Simulation summary

ScMnRh2 (space group Fm-3m) / r²SCAN / Im ε_inter at ħω = 0.5 eV: 26 / Im ε_inter at ħω = 0.75 eV: 26 / Im ε_inter at ħω = 1 eV: 30 / Im ε_inter at ħω = 1.25 eV: 32 / Im ε_inter at ħω = 1.5 eV: 32 / Im ε_inter at ħω = 2 eV: 21
Pb3Mn5V2O16 (space group P-3m1) / r2SCAN+U / Curie temperature: 66 K / magnetic transition temperature (MFA): 170 K / paramagnetic Curie–Weiss temperature: 140 K / magnon bandwidth: 46 meV
V2B (space group Fddd) / r²SCAN / Im ε_inter at ħω = 0.5 eV: 63 / Im ε_inter at ħω = 0.75 eV: 48 / Im ε_inter at ħω = 1 eV: 37 / Im ε_inter at ħω = 1.25 eV: 32 / Im ε_inter at ħω = 1.5 eV: 31 / Im ε_inter at ħω = 2 eV: 30
LaNi2Si2 (space group P4/nmm) / r²SCAN / Drude plasma energy ħΩ_p: 4.33 eV / root mean square (RMS) electron velocity on the Fermi surface: 4.24 ×10⁵ m/s / ρ0 × λ: 11.7 ×10⁻¹⁶ Ω m² / minimum plasma energy ħω_p: 2.81 eV / highest plasma frequency ωp in any direction: 4.92 eV / best-axis ρλ: 9.20 ×10⁻¹⁶ Ω m²
Hf6TaSn (space group Pm-3) / r²SCAN / real part of the dielectric function at 633 nm: -6.8 / Im(ε) at 633 nm: 20
Ba2AgSb (space group Amm2) / HSE06 / calculated VBM–CBM gap: 0.00 eV
Ag2AlTi2S6 (space group C2/m) / r²SCAN / ΔEf: -1.08 eV atom⁻¹
BaVP (space group P4/nmm) / r2SCAN+rVV10 / 5p orbital population per Ba atom (occupied states): 6.0 / normalized first moment of the occupied Ba 5p projected density of states about EF: -14.20 eV / 3d orbital population per V atom (occupied states): 4.0 / normalized first moment of the occupied V 3d projected density of states about EF: -1.82 eV / 3p orbital population per P atom (occupied states): 4.3 / normalized first moment of the occupied P 3p projected density of states about EF: -3.56 eV